First-principles data

| Crystal | System | Functional | Remark | Result |
|---|---|---|---|---|
| O-vacancy defect near the interface of an amorphous SiO₂ film on amorphous InGaZnO₄ (model #2) | z = 1.8 Å into a-SiO₂ (z = 0 at interface 2), bonding neighbors: 1 In, 1 Si | r2SCAN | one site in one model; a metastable level in HSE06; the same calculation in HSE06 missed its lab check | transition level above valence band of amorphous InGaZnO4 (+1/0) 1.48 eV |
| vacant O site with NH introduced, near the interface of amorphous Al₂O₃ on amorphous InGaZnO₄ | at a depth of 0.7 Å in amorphous InGaZnO₄ from interface 2 | HISS | one site in one model; a metastable level in HSE06; the passivant doesn't stay bonded at the defect; includes a wider rearrangement of the stack; an unsure charge correction; the same calculation in HSE06 missed its lab check | transition level above valence band of amorphous InGaZnO4 (+4/+3) 1.00 eV; transition level above valence band of amorphous InGaZnO4 (+3/+2) 1.06 eV |